Calculated properties

We ran r2SCAN meta-GGA on a Sb-for-Al substitution (Sb<sub>Al</sub>) in alpha-aluminum oxide (charge-state-specific ground-state geometry) (remark: not checked against measurements) and found that its Ω<sub>rel</sub> for q = +2 with E<sub>F</sub> at the valence-band maximum is 9.8 Å³, its relaxation volume (charge state +2, electron reservoir at the CBM) is 25.7 Å³, its dΔE_f/dε for (001) in-plane biaxial strain (positive in tension), q = +2, ε<sub>F</sub> = 0 at the VBM is -84 meV/% and its dE_f/dε (uniaxial stress ∥ [100], tensile ε > 0, q = +2, E<sub>F</sub> = E<sub>VBM</sub>) is -30 meV/%.

When an interstitial H atom (H<sub>i</sub>) in Ta (tantalum) in Im-3m (energetically preferred site, H with 4 neighboring Ta) is calculated with r2SCAN meta-GGA (remark: rough, from a coarse k-mesh), the trace of the relaxation volume tensor is 2.7 Å³.

We ran DD-r²SCAN on a Mn-for-Si substitution (Mn<sub>Si</sub>) in 4H-silicon carbide (charge-state-specific ground-state geometry) (remark: not checked against measurements) and found that its Ω<sub>rel</sub> at q = 0 is 3.3 Å³, its rate of change of formation energy with (001) in-plane biaxial tensile strain at charge 0 is -22 meV/% and its ∂E<sub>form</sub>/∂ε for [100] uniaxial loading with free lateral relaxation, tensile strain positive, charge 0 is -9 meV/%.

We ran HSEsol on interstitial O next to interstitial O in alpha-quartz SiO2 in P3221 (in its lowest form at each charge) (remark: depends on the cell's size; not checked against measurements) and found that its Ω<sub>rel</sub> at q = 0 is 44.6 Å³.